Simulation summary

ZrPaN3 (C2/m) by DFT (r2SCAN) -> Bader volume averaged over Pa sites 15.8 Å³, Bader volume averaged over Zr sites 11.2 Å³, Bader volume averaged over N sites 12.9 Å³
SrMnGaP (P4/nmm) by r²SCAN+rVV10 -> Bader volume averaged over Sr sites 20.1 Å³, Bader volume averaged over Mn sites 12.4 Å³, Bader volume averaged over Ga sites 28.5 Å³, Bader volume averaged over P sites 27.2 Å³
FeSr2N2 (C2/m) by DFT (r2SCAN) -> Bader volume averaged over Sr sites 19.2 Å³, Bader volume averaged over Fe sites 17.8 Å³, Bader volume averaged over N sites 17.7 Å³
Hg4AgF10 (C2/m) by DFT (r2SCAN) -> Bader volume averaged over Ag sites 15.0 Å³, Bader volume averaged over Hg sites 17.2 Å³, Bader volume averaged over F sites 12.7 Å³
PaFr2I6 (Fm-3m) by r²SCAN+rVV10 -> Bader volume averaged over Fr sites 46.4 Å³, Bader volume averaged over Pa sites 22.0 Å³, Bader volume averaged over I sites 51.5 Å³
Pd4La3 (R-3) by DFT (r2SCAN) -> Bader volume averaged over La sites 21.8 Å³, Bader volume averaged over Pd sites 24.8 Å³
La4SiSb2 (I-42d) by r²SCAN+rVV10 -> Bader volume averaged over La sites 25.3 Å³, Bader volume averaged over Si sites 35.6 Å³, Bader volume averaged over Sb sites 40.9 Å³
Mg3Rh2Ga7 (C2/c) by DFT (r2SCAN) -> Bader volume averaged over Mg sites 6.6 Å³, Bader volume averaged over Rh sites 24.1 Å³, Bader volume averaged over Ga sites 19.9 Å³